r²SCAN+rVV10 gives Rb3ZrSe3 (C2/m, #12) a Rb 4p orbital occupancy per atom of 6.0, an occupied Rb 4p band center relative to the valence band maximum of -12.74 eV, a Zr 4d orbital occupancy per atom of 3.0, a Se 4p orbital occupancy per atom of 5.0 and an occupied Se 4p band center relative to the valence band maximum of -3.35 eV.
DFT-r2SCAN predicts that Na4PdU3N8 (C2/m) has a Pd 4d orbital occupancy per atom of 8.8, an occupied Pd 4d band center relative to the valence band maximum of -2.31 eV, a U 6d orbital occupancy per atom of 2.0, an occupied U 6d band center relative to the valence band maximum of -3.54 eV, a U 5f orbital occupancy per atom of 2.6 and an occupied U 5f band center relative to the valence band maximum of -2.00 eV.
DFT-r2SCAN predicts that Zr2NiZn6 (P-3m1, #164) has a Zr 4d orbital occupancy per atom of 3.7, an occupied Zr 4d band center relative to the Fermi level of -1.79 eV, a Ni 3d orbital occupancy per atom of 9.0, an occupied Ni 3d band center relative to the Fermi level of -1.93 eV, a Zn 3d orbital occupancy per atom of 9.9 and an occupied Zn 3d band center relative to the Fermi level of -7.48 eV.
r²SCAN+rVV10 predicts that C6H14ClEuN10O7 (P-1) has an O 2p orbital occupancy per atom of 4.8, an occupied O 2p band center relative to the valence band maximum of -3.72 eV, a N 2p orbital occupancy per atom of 3.4, an occupied N 2p band center relative to the valence band maximum of -4.77 eV, a H 1s orbital occupancy per atom of 0.5 and an occupied H 1s band center relative to the valence band maximum of -6.68 eV.
r²SCAN+rVV10 predicts that LiTl2BiBr6 (P21/c) has a Tl 6s orbital occupancy per atom of 2.0, an occupied Tl 6s band center relative to the valence band maximum of -3.23 eV, a Tl 6p orbital occupancy per atom of 0.8, a Bi 6s orbital occupancy per atom of 2.0, an occupied Bi 6s band center relative to the valence band maximum of -9.49 eV and a Bi 6p orbital occupancy per atom of 2.0.
r²SCAN+rVV10 predicts that CaHgBr2 (R-3m, #166) has a Hg 5d orbital occupancy per atom of 10, an occupied Hg 5d band center relative to the valence band maximum of -4.14 eV, a Br 4p orbital occupancy per atom of 5.7 and an occupied Br 4p band center relative to the valence band maximum of -2.82 eV.
DFT-r2SCAN predicts that LaYAuZn (F-43m) has a La 5d orbital occupancy per atom of 2.7, an occupied La 5d band center relative to the Fermi level of -2.18 eV, a La 4f orbital occupancy per atom of 0.2, an occupied La 4f band center relative to the Fermi level of -1.61 eV, an Y 4d orbital occupancy per atom of 2.0 and an occupied Y 4d band center relative to the Fermi level of -2.09 eV.
r²SCAN+rVV10 gives Er6MnTe2 (P-62m, #189) an Er 5d orbital occupancy per atom of 2.2, an occupied Er 5d band center relative to the Fermi level of -1.78 eV, a Mn 3d orbital occupancy per atom of 5.7, an occupied Mn 3d band center relative to the Fermi level of -2.67 eV, a Te 5s orbital occupancy per atom of 1.6 and an occupied Te 5s band center relative to the Fermi level of -12.79 eV.
DFT-r2SCAN gives Rh2AsO6 (Pnnm) an O 2p orbital occupancy per atom of 4.8 and an occupied O 2p band center relative to the Fermi level of -4.73 eV.
DFT-r2SCAN predicts that Ca3AuGa3 (C2/m, #12) has an Au 5d orbital occupancy per atom of 9.6, an occupied Au 5d band center relative to the Fermi level of -4.91 eV, a Ga 4s orbital occupancy per atom of 1.4, an occupied Ga 4s band center relative to the Fermi level of -6.06 eV, a Ga 4p orbital occupancy per atom of 2.9 and an occupied Ga 4p band center relative to the Fermi level of -1.88 eV.
DFT-r2SCAN gives Sc3Ru3GeP2 (P-62m, #189) a Sc 3d orbital occupancy per atom of 1.9, an occupied Sc 3d band center relative to the Fermi level of -2.68 eV, a Ru 4d orbital occupancy per atom of 7.5, an occupied Ru 4d band center relative to the Fermi level of -2.49 eV, a Ge 4s orbital occupancy per atom of 1.3 and an occupied Ge 4s band center relative to the Fermi level of -9.99 eV.
r²SCAN+rVV10 gives C3H4N2OS (P21/c) a N 2p orbital occupancy per atom of 3.8, an occupied N 2p band center relative to the valence band maximum of -4.46 eV, a S 3p orbital occupancy per atom of 3.9 and an occupied S 3p band center relative to the valence band maximum of -2.42 eV.
DFT-r2SCAN predicts that Zr4NbZn3 (P4/mmm, #123) has a Zr 4d orbital occupancy per atom of 3.4, an occupied Zr 4d band center relative to the Fermi level of -1.52 eV, a Nb 4d orbital occupancy per atom of 4.4, an occupied Nb 4d band center relative to the Fermi level of -1.28 eV, a Zn 3d orbital occupancy per atom of 9.9 and an occupied Zn 3d band center relative to the Fermi level of -7.18 eV.
r²SCAN+rVV10 gives La5Zn2N2 (Ima2, #46) a N 2p orbital occupancy per atom of 3.9 and an occupied N 2p band center relative to the Fermi level of -2.83 eV.
DFT-r2SCAN predicts that Li4SnSe4 (Pnma, #62) has a Sn 5s orbital occupancy per atom of 1.2, an occupied Sn 5s band center relative to the valence band maximum of -7.50 eV, a Sn 5p orbital occupancy per atom of 2.1, a Se 4p orbital occupancy per atom of 5.0 and an occupied Se 4p band center relative to the valence band maximum of -1.48 eV.
DFT-r2SCAN gives TiCu4Zn3 (P4/mmm, #123) a Ti 3d orbital occupancy per atom of 3.2, an occupied Ti 3d band center relative to the Fermi level of -1.90 eV, a Cu 3d orbital occupancy per atom of 9.8, an occupied Cu 3d band center relative to the Fermi level of -3.46 eV, a Zn 3d orbital occupancy per atom of 10 and an occupied Zn 3d band center relative to the Fermi level of -7.56 eV.
r²SCAN+U gives NiTe4O12 (P1, #1) an O 2p orbital occupancy per atom of 4.9 and an occupied O 2p band center relative to the valence band maximum of -3.83 eV.
r²SCAN+rVV10 gives C12H10Eu2O16 (P-1, #2) a Eu 5d orbital occupancy per atom of 1.1, an occupied Eu 5d band center relative to the valence band maximum of -4.20 eV, a Eu 4f orbital occupancy per atom of 6.2, an occupied Eu 4f band center relative to the valence band maximum of -1.15 eV, a H 1s orbital occupancy per atom of 0.4 and an occupied H 1s band center relative to the valence band maximum of -6.54 eV.
DFT-r2SCAN predicts that CuZn2Ga (P4/mmm) has a Ga 4p orbital occupancy per atom of 3.0 and an occupied Ga 4p band center relative to the Fermi level of -4.29 eV.
DFT-r2SCAN predicts that LaPdCuSn2 (P21/m, #11) has a Cu 3d orbital occupancy per atom of 9.7, an occupied Cu 3d band center relative to the Fermi level of -3.17 eV, a Sn 5s orbital occupancy per atom of 1.4, an occupied Sn 5s band center relative to the Fermi level of -7.64 eV, a Sn 5p orbital occupancy per atom of 2.9 and an occupied Sn 5p band center relative to the Fermi level of -2.84 eV.
r²SCAN+rVV10 predicts that K2Tl3GaI6 (C2/m, #12) has a K 3p orbital occupancy per atom of 6.0, an occupied K 3p band center relative to the valence band maximum of -13.31 eV, a Tl 6s orbital occupancy per atom of 2.0, an occupied Tl 6s band center relative to the valence band maximum of -4.23 eV, a Tl 6p orbital occupancy per atom of 0.9 and a Ga 4s orbital occupancy per atom of 2.0.
DFT-r2SCAN gives Y2Ir5P2 (P4/mmm, #123) an Y 4d orbital occupancy per atom of 2.2, an occupied Y 4d band center relative to the Fermi level of -3.25 eV, an Ir 5d orbital occupancy per atom of 7.9, an occupied Ir 5d band center relative to the Fermi level of -2.99 eV, a P 3p orbital occupancy per atom of 3.4 and an occupied P 3p band center relative to the Fermi level of -5.85 eV.
r²SCAN+rVV10 predicts that Ba3Ca3As4P2 (P-62m, #189) has a P 3p orbital occupancy per atom of 4.5 and an occupied P 3p band center relative to the valence band maximum of -2.07 eV.
r²SCAN+rVV10 predicts that Ca2SnSe4 (Pbam) has a Sn 5s orbital occupancy per atom of 1.3, an occupied Sn 5s band center relative to the valence band maximum of -7.31 eV, a Sn 5p orbital occupancy per atom of 2.0, a Se 4p orbital occupancy per atom of 5.0 and an occupied Se 4p band center relative to the valence band maximum of -1.76 eV.
r²SCAN+U predicts that Cs2MnP4O12 (P21/c, #14) has an O 2p orbital occupancy per atom of 5.0 and an occupied O 2p band center relative to the valence band maximum of -3.89 eV.
DFT-r2SCAN predicts that HfPd2Pt5 (Fmmm, #69) has a Hf 5d orbital occupancy per atom of 2.8, an occupied Hf 5d band center relative to the Fermi level of -3.66 eV, a Pd 4d orbital occupancy per atom of 9.3, an occupied Pd 4d band center relative to the Fermi level of -2.70 eV, a Pt 5d orbital occupancy per atom of 8.9 and an occupied Pt 5d band center relative to the Fermi level of -3.34 eV.
DFT-r2SCAN gives LaFeZn11 (C2/m) a Zn 3d orbital occupancy per atom of 10 and an occupied Zn 3d band center relative to the Fermi level of -7.64 eV.
DFT-r2SCAN gives TiNiIrPt (Pmmm) a Ti 3d orbital occupancy per atom of 2.8, an occupied Ti 3d band center relative to the Fermi level of -3.02 eV, a Ni 3d orbital occupancy per atom of 8.8, an occupied Ni 3d band center relative to the Fermi level of -2.10 eV, an Ir 5d orbital occupancy per atom of 8.0 and an occupied Ir 5d band center relative to the Fermi level of -3.25 eV.
DFT-r2SCAN gives Fr3PbHg2F9 (P-3m1, #164) a F 2p orbital occupancy per atom of 5.7 and an occupied F 2p band center relative to the valence band maximum of -3.13 eV.
DFT-r2SCAN predicts that Ca2MgSn (Fm-3m, #225) has a Sn 5s orbital occupancy per atom of 1.7, an occupied Sn 5s band center relative to the Fermi level of -7.63 eV, a Sn 5p orbital occupancy per atom of 4.2 and an occupied Sn 5p band center relative to the Fermi level of -2.29 eV.
DFT-r2SCAN predicts that FrSeF6 (R-3m, #166) has a Se 4p orbital occupancy per atom of 1.4, an occupied Se 4p band center relative to the valence band maximum of -7.83 eV, a F 2p orbital occupancy per atom of 5.4 and an occupied F 2p band center relative to the valence band maximum of -4.36 eV.
DFT-r2SCAN gives SmCoIn5 (P4/mmm, #123) a Sm 5d orbital occupancy per atom of 2.6, an occupied Sm 5d band center relative to the Fermi level of -2.42 eV, a Co 3d orbital occupancy per atom of 8.0, an occupied Co 3d band center relative to the Fermi level of -1.33 eV, an In 5s orbital occupancy per atom of 1.1 and an occupied In 5s band center relative to the Fermi level of -5.80 eV.